{"formula": "(110) Hf4NiGe4 surface", "sg": "C2/m", "case": "film 10.4 angstroms in thickness", "xc": "r2SCAN meta-GGA", "density of electronic states g(E) within roughly 0.2 eV on either side of the Fermi level [states/eV per atom]": 0.584}
{"formula": "NiCu2", "sg": "P-3m1", "case": "(0001) surface, 6.1 Å film", "xc": "DFT-LDA", "remark": "doubtful: it includes the strain energy of another functional's geometry", "surface energy σ [J/m2]": 1.89}
{"formula": "(100) RuRh8 surface", "sg": "I4/mmm", "case": "film 16.0 angstroms in thickness", "xc": "WC", "electron work function [eV]": 4.38}
{"formula": "(100) CaMnOS surface", "sg": "Cmc21", "case": "film 9.4 angstroms in thickness", "xc": "DFT-LDA", "remark": "not the ground state", "largest local magnetic moment (spin contribution) [μ_B]": 4.698}
{"formula": "TaCo3", "sg": "I4/mmm", "xc": "r2SCAN meta-GGA", "density of electronic states g(E) within roughly 0.4 eV on either side of the Fermi level [states/eV per atom]": 0.870, "spin polarization near EF [%]": -64.92, "largest local magnetic moment (spin contribution) [μ_B]": 1.254}
{"formula": "Ta2Rh3", "sg": "Fdd2", "xc": "r2SCAN meta-GGA", "lattice parameter a [Å]": 9.435, "unit cell dimension b [Å]": 13.17, "cell parameter along the c axis [Å]": 4.959, "volumetric mass density [g/cm^3]": 14.46, "mean nearest-neighbour distance [Å]": 2.603, "shortest interatomic distance d_min [Å]": 2.599}
{"formula": "Co4NiAl3", "sg": "R3m", "xc": "EAM (force field)", "lowest Γ-point phonon frequency excluding acoustic modes (imaginary reported as negative) [cm^-1]": 56.85}
{"formula": "MnFe2Ni3", "sg": "Amm2", "case": "(110) surface, 6.1 Å film", "xc": "HSE06 hybrid DFT", "remark": "doubtful: it includes the strain energy of another functional's geometry", "surface energy σ [J/m2]": 1.85}
{"formula": "(101) SrRuGa surface", "sg": "P4/nmm", "case": "film 3.8 angstroms in thickness", "xc": "optB88-vdW", "density of electronic states g(E) within roughly 0.2 eV on either side of the Fermi level [states/eV per atom]": 0.534}
{"formula": "CrTa2NbC4", "sg": "R3m", "case": "substitutional Zr impurity at the Nb site (ZrNb), 1 out of 4", "xc": "r2SCAN meta-GGA", "lattice parameter a [Å]": 3.152, "cell parameter along the c axis [Å]": 30.07, "average distance from the dopant site to its 6 nearest neighbors [Å]": 2.276, "per-atom volume change ΔV/V0 [%]": 1.036}
{"formula": "Au3Ag7Zn", "sg": "P3", "case": "neutral vacancy on the Ag sublattice (VAg) (next to 7 Ag, 2 Au and 2 Zn), 33-atom supercell, elemental reference states", "xc": "DFT (PBEsol)", "defect formation enthalpy ΔHf [eV]": 0.88}
{"formula": "Nb4Co5Sb5", "sg": "I-4", "case": "substitutional Zr impurity at the Nb site (ZrNb), 1 out of 8", "xc": "HSE06 hybrid DFT", "calculated HOMO-LUMO energy gap ΔEHL [eV]": 0.000}